Q: What does rev-vdW-DF2 give for the loss of one H atom from adsorbed CH3CH2OH to the Rh(111) surface, leaving CH2CH2OH* and H*, at a PF3 precoverage of 3.0 per nm² (1.01 nm² cell) (remark: this method missed its lab check on clean surfaces' barriers)?
A: The activation energy from the adsorbed reactant is 0.63 eV, the reverse activation energy relative to the separately adsorbed products is 0.65 eV and the change in apparent activation energy relative to the clean surface, both measured from the gas phase is -0.12 eV.